Calculated properties

When CoRu₅Sn₆ (space group C2/m) (-2.4% equibiaxial strain in (001)) is calculated with r2SCAN, the net spin moment is 0.35 Bohr magnetons per atom.
When C₂H₇N₃O₂ (space group P-1) (at p = 4 GPa) is calculated with r²SCAN+rVV10, the average electron effective mass is 2.77 m0.
When XeF₂ (space group I4/mmm) (uniaxial strain ∥ [001]: -1.5%) is calculated with HSE06+D3, the unit-cell parameter a is 4.406 angstrom, the length of lattice vector c is 7.043 angstrom, the density ρ is 4.111 g/cm^3, the mean nearest-neighbour distance is 1.995 angstrom, the minimum first-shell distance around F is 1.995 angstrom and the maximum distance from F to its first-shell neighbors is 1.995 angstrom. Experimentally, unstrained XeF2 (body-centered tetragonal, I4/mmm) has a = 4.315, c = 6.995 Å. Experimentally, unstrained XeF2 (tetragonal, I4/mmm) has a density of 4.32 g/cm³ (calculated from crystal structure).
We ran PBEsol on MoCrW (space group P-4m2) and found that its D(E) averaged from about 0.4 eV below to about 0.4 eV above E_F is 1.226 states/eV per atom.